| Crystal | Space group | Theory | Result |
|---|---|---|---|
| Sr5Ge2Bi | I4/mcm | DFT-r2SCAN | width of the hyperbolic range of photon energy 0.00 eV; chroma C* 4; lightness L* 73; redness a* -4; yellowness b* 0.0; share of sunlight that a flat surface absorbs 60 % |
| orthorhombic SmNiSi3 | Cmmm | DFT-r2SCAN | width of the hyperbolic range of photon energy 0.00 eV; chroma C* 1; lightness L* 76.6; redness a* 0.00; yellowness b* 1; least plasma energy over polarisations 2.56 eV |
| orthorhombic DyNi2In | Pmma | r2SCAN+rVV10 | width of the hyperbolic range of photon energy 0.00 eV; chroma C* 2; lightness L* 79; redness a* 1; yellowness b* 2; least plasma energy over polarisations 3.60 eV |
| orthorhombic Hf2NbMn3 | Amm2 | DFT-r2SCAN | width of the hyperbolic range of photon energy 0.00 eV; chroma C* 4; lightness L* 81; redness a* 0.00; yellowness b* 4; least plasma energy over polarisations 1.05 eV |
| trigonal AcHf2N3 | P-3m1 | DFT-r2SCAN | width of the hyperbolic range of photon energy 0.00 eV; chroma C* 53; lightness L* 77; redness a* 3; yellowness b* 53; least plasma energy over polarisations 4.28 eV |
| La2ZnBi4 | P-4m2 | DFT-r2SCAN | width of the hyperbolic range of photon energy 0.14 eV; chroma C* 3; lightness L* 74.1; redness a* 0.00; yellowness b* -3; least plasma energy over polarisations 2.18 eV |
| tetragonal ScNi4P3 | P4/mmm | DFT-r2SCAN | width of the hyperbolic range of photon energy 0.00 eV; chroma C* 3; lightness L* 73; redness a* -2; yellowness b* -2; least plasma energy over polarisations 4.75 eV |
| orthorhombic HgSnS | Cmme | r2SCAN+rVV10 | width of the hyperbolic range of photon energy 0.02 eV; chroma C* 4; lightness L* 75; redness a* -1; yellowness b* -4; least plasma energy over polarisations 3.12 eV |
| CaNi4O6 | Cmcm | r2SCAN+rVV10 | width of the hyperbolic range of photon energy 0.00 eV; chroma C* 6; lightness L* 60; redness a* -1; yellowness b* -6; share of sunlight that a flat surface absorbs 70 % |
| orthorhombic Ru2CuAl3 | Cmmm | DFT-r2SCAN | width of the hyperbolic range of photon energy 0.00 eV; chroma C* 8; lightness L* 75.3; redness a* -1; yellowness b* 8; least plasma energy over polarisations 4.10 eV |
| tetragonal YCoGa3Ge | I4mm | DFT-r2SCAN | width of the hyperbolic range of photon energy 0.00 eV; chroma C* 2; lightness L* 78; redness a* 1; yellowness b* 1; least plasma energy over polarisations 1.81 eV |
| tetragonal Hf2NbGe2 | P4/mbm | DFT-r2SCAN | width of the hyperbolic range of photon energy 0.00 eV; chroma C* 2; lightness L* 73; redness a* 1; yellowness b* 2; least plasma energy over polarisations 3.35 eV |